Compound  Symmetry  Theory  Calculated least direct gap [eV]  measured
ZnTa2O6  P312  HSE06  4.64  ZnTa2O6 (Pbcn): band gap = 4.36 eV
CsAgZrTe3  Cmcm  HSE06  0.25  -
LuZn$_{2}$GaO$_{5}$  P6$_{3}$/mmc, hexagonal  HSE06  3.72  -
stannite-type CuMn2InSe4  I-42m  HSE06  1.90  -